| crystal | symmetry | system | functional | remark | isotropic ¹³⁹La hyperfine coupling a [MHz] | axial ¹³⁹La hyperfine coupling b (A∥ = a + 2b) [MHz] |
|---|---|---|---|---|---|---|
| hexagonal lanthana | P$\bar{3}$m1 | complex formed by substitutional F on the O site and substitutional N on the O site (F$_{\mathrm{O}}$–N$_{\mathrm{O}}$), charge -1, spin 1/2, on the O site with 6 La at a mean 2.73 Å and the O site with 4 La at a mean 2.39 Å, about Cs symmetry, nucleus: La with 6 O at 2.37 to 2.97 Å and 1 N at 2.40 Å, 3.82 Å from the atom with the most spin | DD-PBE0 on HSE06 geometries | hardly checked against measurements for such a metal; this charge is never the stable one; the defect's images may have set the spin's place; the orbital term is left out, and may be large; the isotropic part lacks core polarization | -7.60 | 5.89 |